DFT results

K2LaIO6 (space group Fm-3m) | r²SCAN | energy separation between the two highest valence bands 0.00 eV
C13H11NS2 (space group P-1) | r2SCAN+rVV10 | energy separation between the two highest valence bands 0.12 eV
Y₂OSe₂ (space group Ibam, no. 72) | r²SCAN | energy separation between the two highest valence bands 0.31 eV
NaLi₃Th₂Se₆ (space group C2/m, no. 12) | r²SCAN | energy separation between the two highest valence bands 0.39 eV
CH₃KN₂O (space group Pbca, no. 61) | r2SCAN+rVV10 | energy separation between the two highest valence bands 0.00 eV
C10H16FeN6O2 (space group Cc) | r2SCAN+rVV10 | energy separation between the two highest valence bands 0.00 eV
TiSiO₄ (space group F-43m, no. 216) | r²SCAN | energy separation between the two highest valence bands 0.00 eV
KCu7S4 (space group P1) | r²SCAN | energy separation between the two highest valence bands 0.01 eV
C17H15N7O (space group P-1) | r2SCAN+rVV10 | energy separation between the two highest valence bands 0.01 eV
Mg₃As₂ (space group P4₂/nmc, no. 137) | r²SCAN | energy separation between the two highest valence bands 0.00 eV
C₁₀H₁₀Cl₂N₂O₂ (space group P2₁, no. 4) | r2SCAN+rVV10 | energy separation between the two highest valence bands 0.00 eV
Nb₃O₇F (space group Cmmm, no. 65) | r²SCAN | energy separation between the two highest valence bands 0.00 eV
BaAg₂GeTeSe₃ (space group P1, no. 1) | r2SCAN+rVV10 | energy separation between the two highest valence bands 1.51 eV
RbGe₂Br₅ (space group Cmcm, no. 63) | r2SCAN+rVV10 | energy separation between the two highest valence bands 0.01 eV
CaZnOSe (space group P63mc) | r²SCAN | energy separation between the two highest valence bands 0.00 eV
As2TeSe2 (space group R-3m) | r2SCAN+rVV10 | energy separation between the two highest valence bands 0.32 eV
InS (space group Pnnm, no. 58) | r²SCAN | energy separation between the two highest valence bands 0.51 eV
K₂Hg₃Si₂S₈ (space group C2, no. 5) | r2SCAN+rVV10 | energy separation between the two highest valence bands 0.36 eV
TaHPo₂ (space group R3m, no. 160) | r2SCAN+rVV10 | energy separation between the two highest valence bands 0.00 eV
NdSeCl (space group Pnma, no. 62) | r2SCAN+rVV10 | energy separation between the two highest valence bands 0.00 eV
KMgZnCl5 (space group C2/c) | r2SCAN+rVV10 | energy separation between the two highest valence bands 0.00 eV
TlErS2 (space group R-3m) | r2SCAN+rVV10 | energy separation between the two highest valence bands 1.02 eV
Rb₃NaAg₂As₂ (space group Pm, no. 6) | r2SCAN+rVV10 | energy separation between the two highest valence bands 0.14 eV
Na2Mg(SeO4)2·2H2O (space group P-1) | r²SCAN | energy separation between the two highest valence bands 0.00 eV